Computed values

| Compound | Space group | System | Method | Remark | Result | measured |
|---|---|---|---|---|---|---|
| HfIr2Zn | Fm-3m | (110) surface, 4.4 Å film | vdW-DF3-opt2 | - | WF 4.6 eV | - |
| ZrWN2 | P-6, no. 174 | Hf replacing Zr (3-fold site), with 16.7% hafnium | r2SCAN | doubtful: two programs disagree under PBEsol | ⟨dNN⟩ (dopant site, 3-fold coordination) 2.101 angstrom | - |
| rock-salt NaCl | Fm-3m | (001) surface, 5.6 Å film | PBEsol+D3(BJ) | - | CBM depth below vacuum 1.7 eV | NaCl (Fm-3m): electron affinity = 0.5 eV |
| CaMgAuIn | C2/m | - | r2SCAN | - | lattice parameter a 10.56 angstrom; b lattice parameter 4.520 angstrom; c-axis lattice parameter 7.974 angstrom; crystallographic density Dx 6.565 g/cc; mean nearest-neighbour distance 2.835 angstrom; conventional-cell β 91.54 ° | - |
| CrIr(100) | Cmmm, no. 65 | 5.7 Å thick | PBEsol | - | magnetization M 0.2 Bohr magnetons per atom | - |
| L12 FePd3 | Pm-3m | V substituting for Fe, 1 in 8 | PBEsol | - | density of electronic states g(E) within roughly 0.4 eV on either side of the Fermi level 1.044 states/eV per atom; electron spin polarization in an energy window around EF -34.57 %; maximum local spin moment 3.379 μ_B | - |
| GeBi4STe6 | P-3m1, no. 164 | Br replacing Te (site 3 of 3), 1 out of 18 | vdW-DF-cx | - | theoretical maximum bandgap in the neighbourhood of the Fermi energy 0.406 eV; theoretical HOMO-LUMO gap 0.000 eV | - |
| Heusler HfNi2Al | - | neutral Al-on-Ni antisite defect, 32-atom cell, chemical potentials of the pure elements | PBEsol | - | E_f 1.0 eV | - |
| CdCoC2O6 | R-3 | - | HISS | - | theoretical maximum bandgap in the neighbourhood of the Fermi energy 5.836 eV; theoretical HOMO-LUMO gap 5.836 eV; maximum local spin moment 2.748 μ_B | - |
| MgAg2SnSe4 | I-42m, no. 121 | Cd replacing Ag, 1 out of 10 | r2SCAN+rVV10 | - | ΔE_sub -0.3 eV | - |
| Ca2YAgSe4 | P2/m, no. 10 | P replacing Se (next to 2 Ag, 3 Ca and 1 Y), 1 out of 16 | r2SCAN+rVV10 | - | M_tot per cell 1 μ_B; maximum local spin moment 0.264 μ_B | - |
| ordered Sc0.625In0.375N | Fmm2, no. 42 | neutral native N interstitial, 48 atoms per supercell | PBEsol | - | M_tot per cell 1 μ_B; maximum local spin moment 0.185 μ_B | - |
| ZrSn2S5Se | Cm, no. 8 | - | r2SCAN+D3(BJ) | - | lattice parameter a 13.62 angstrom; b lattice parameter 3.680 angstrom; c-axis lattice parameter 8.820 angstrom | - |
| Rb2PdO2(010) | Immm, no. 71 | 12.3 Å thick | r2SCAN | - | CBM depth below vacuum 1.3 eV | - |
| Ta3B2(101) | P4/mbm, no. 127 | 7.2 Å thick | r2SCAN | - | density of electronic states g(E) within roughly 0.2 eV on either side of the Fermi level 0.433 states/eV per atom | - |
| Ta3Mo5 | Im-3m, no. 229 | - | PBEsol | - | cell volume per atom 16 Å³/atom | - |
| Pd2CuSn | P4/mmm, no. 123 | neutral Pd-on-Sn antisite defect, 32 atoms per supercell | PBEsol | - | density of electronic states g(E) within roughly 0.4 eV on either side of the Fermi level 0.339 states/eV per atom | - |
| Zr2Ru3NiSi2Ge | Amm2, no. 38 | - | LAK | doubtful: it includes the strain energy of another functional's geometry | ΔHf -0.6 eV/atom | - |
| ordered Hg0.8Zn0.2Se0.4Te0.6(100) | Imm2, no. 44 | 6.6 Å thick | HSE06 | - | CBM depth below vacuum 4.1 eV | - |
| Hf5Co2Au | I4/mcm, no. 140 | neutral native Hf interstitial, 32 atoms per supercell | r2SCAN | - | density of electronic states g(E) within roughly 0.4 eV on either side of the Fermi level 0.831 states/eV per atom | - |
| Sc3Co8Sn | P3m1, no. 156 | Zn replacing Co (site 1 of 4), 1 out of 24 | PBEsol+DMFT | - | highest long-lived on-site d-electron moment in the paramagnetic (PM) phase 0.512 μ_B; largest unscreened (instantaneous) d-shell local moment 1.521 μ_B | - |
| Mg5GaSn | P4/mmm, no. 123 | Zn replacing Ga, 1 out of 8 | LDA | doubtful: it includes the strain energy of another functional's geometry | ΔE_sub 0.5 eV | - |
| Ru2Pt5AgAl7 | Cm, no. 8 | Ge replacing Al (site 4 of 7), 1 out of 21 | r2SCAN | doubtful: the cells may differ in a second way, such as a distortion that only some of them made, so their differences needn't come from the stated change | density of electronic states g(E) within roughly 0.4 eV on either side of the Fermi level 0.568 states/eV per atom | - |
| Ti4SnTe8(001) | F-43m, no. 216 | 5.6 Å thick | HSE06 | - | maximum local spin moment 0.623 μ_B | - |